First-principles data

| Compound | Space group | System | Functional | Remark | Result | measured |
|---|---|---|---|---|---|---|
| β-SeO2 | - | tin-on-selenium substitution (Sn_Se) (site 1 of 2), 1 in 16 | r2SCAN+D3(BJ) | - | ΔE_sub -2.2 eV | - |
| CuRu5Pt2Zn2 intermetallic | C2, no. 5 | - | HSE06 | - | electronic density of states near the Fermi level (within about 0.4 eV) 0.682 states/eV per atom | - |
| (11-20) NiAs-type IrSb surface | - | 8.0 Å film | HSE06 | doubtful | electronic density of states near the Fermi level (within about 0.2 eV) 0.410 states/eV per atom | - |
| FeCoNi2 | P-3m1 | (10-10) surface, 6.4 Å film | MEAM (force field) | - | specific surface energy 1.8 J m⁻² | - |
| SrZnC2O6 | R-3, no. 148 | - | WC | - | formation energy per atom -1.9 eV per atom | - |
| niobium tungsten molybdenum carbide NbW3Mo2C3 | P3m1, no. 156 | manganese-on-niobium substitution (Mn_Nb), 1 in 4 | r2SCAN | - | ΔE_sub 1.9 eV | - |
| Ti3Pd5 | P4/mmm | - | r2SCAN | - | cell length a 3.276 angstrom; cell length c 11.45 angstrom | a = 3.263, c = 11.436 Å (tetragonal tP8) |
| AgBrCl | Cm | sheet, 2 layers | rVV10 | - | cleavage energy E_cl 0.3 J m⁻² | - |
| lithium strontium arsenide Li4SrAs2 | R-3m, no. 166 | (11-20) surface plane, 4.4 Å film | HSE06 | - | calculated min. direct gap 1.202 eV | - |
| Ge3Si2 | I-4m2, no. 119 | bismuth-on-silicon substitution (Bi_Si) (site 1 of 2), 1 in 20 | PBEsol | - | ΔE_sub 1.3 eV | - |
| BaMgAg | P4/nmm | neutral Mg vacancy, 24-atom cell, from the pure elements | r2SCAN | - | formation energy 0.9 eV | - |
| VRuGa | I4mm | (100) surface, 10.5 Å film | HSE06 | doubtful: it includes the strain energy of another functional's geometry | specific surface energy 2.3 J m⁻² | - |
| Al3NP2 | Imm2, no. 44 | oxygen-on-nitrogen substitution (O_N), 1 in 9 | r2SCAN | doubtful: a label or description may not fit the structure that was computed | mean dopant–neighbour distance over the 4 closest atoms 2.179 angstrom | - |
| hafnium niobium molybdenum nitride Hf2Nb3MoN6 | Amm2, no. 38 | - | PBEsol | - | volume per atom 11 Å³/atom | - |
| Ni4TeSSe6 | Cm, no. 8 | - | rev-vdW-DF2 | - | electronic density of states near the Fermi level (within about 0.4 eV) 0.516 states/eV per atom; ΔE_mix vs. C2/m Ni2TeSe3 and C2/m Ni2SSe3 8.850 meV/atom | - |
| VSn2 intermetallic | P6422, no. 181 | (11-20) surface plane, 11.3 Å film | r2SCAN | - | electronic density of states near the Fermi level (within about 0.2 eV) 0.530 states/eV per atom; near-E_F spin polarization -25.16 %; highest spin moment of any atom 2.655 Bohr magnetons | - |
| Cd2SnGePSb3 | P1, no. 1 | - | PET-OMAD-S (machine-learned potential) | - | polycrystalline transverse sound velocity 1.896 km s⁻¹; Debye temperature Θ_D from the average sound velocity 203.3 K | - |
| Ti4Al5 intermetallic | I4/mmm, no. 139 | - | r2SCAN | - | volume per atom 16 Å³/atom | - |
| manganese bismuth selenide MnBi2Se4 | I41/amd, no. 141 | neutral hydrogen in an interstitial position (H_i), 28-atom cell | PBEsol | - | total spin magnetic moment of the cell 1 Bohr magnetons; highest spin moment of any atom 4.068 Bohr magnetons | - |
| Sb2STe2 | Pm | sheet, 1 layer | MACE-MPA-0+D3(BJ) (machine-learned potential) | - | formation energy per atom -0.1 eV per atom | - |
| CuGePS | R3m, no. 160 | - | LDA | - | electronic density of states near the Fermi level (within about 0.4 eV) 0.132 states/eV per atom | - |
| MoIrAl intermetallic | - | film with its surfaces parallel to the (001) planes, about 11 Å thick ({10-10} on the underlying hexagonal axes), with Ge for the outermost Al | HSE06 | - | work function 5.2 eV | - |
| (311) fcc Pt surface | - | 3.5 Å film | HSE12s | doubtful: it includes the strain energy of another functional's geometry | specific surface energy 1.9 J m⁻² | Pt (Fm-3m): mean surface energy = 2.28 J/m² (solid at melting point) |
| HfGe5N8 | R-3m, no. 166 | neutral hydrogen in an interstitial position (H_i), 28-atom cell, from the pure elements | r2SCAN+SOC | - | formation energy 1.5 eV | - |
| vanadium hafnium tantalum sulfide VHf3TaS10 | P3m1, no. 156 | neutral hafnium interstitial (Hf_i), 45-atom cell | PBEsol+DMFT | - | maximum dynamically screened moment of a d shell in the paramagnetic state 1.316 Bohr magnetons; largest instantaneous d-shell magnetic moment 2.065 Bohr magnetons | - |
| zirconium niobium carbide ZrNb2C2 | - | film with its surfaces parallel to the (100) planes, about 10 Å thick (on the ordered crystal's own axes), with B for the outermost C | PBEsol | - | mean NN distance 2.184 angstrom; out-of-plane distance between the outermost atoms 8.445 angstrom; nearest-neighbour distance from a substitution site to the rest of the slab 2.184 angstrom | - |
| gallium chloride GaCl | C2/m, no. 12 | free-standing 2D crystal, 4 layers | rVV10 | - | cleavage energy E_cl 0.3 J m⁻² | - |
| YIrBi | P-62m | (10-10) surface, 13.1 Å film | MS0 | - | work function 3.3 eV | - |
| face-centered cubic Rh | - | neutral helium in an interstitial position (He_i), 27-atom cell | r2SCAN | - | maximum host-atom displacement Δr_max 0.136 angstrom | - |
| B3Si | Imma, no. 74 | sulfur-on-silicon substitution (S_Si) (site 2 of 2), 1 in 8 | HSE06 | - | cell length a 8.588 angstrom; lattice parameter b 12.38 angstrom; cell length c 6.141 angstrom; mean dopant–neighbour distance over the 2 closest atoms 1.905 angstrom; ΔV_atom/V_atom 0.838 % | - |
| Ta3NbCr8 intermetallic | P-4m2, no. 115 | - | r2SCAN | - | formation energy per atom 0.1 eV per atom | - |
| 1T-PtSe2 | - | bismuth-on-platinum substitution (Bi_Pt), 1 in 9 | HSE06+D3(BJ) | doubtful: it relaxed to a cell whose proportions differ from the given one's by over 8% | electronic density of states near the Fermi level (within about 0.4 eV) 0.207 states/eV per atom | - |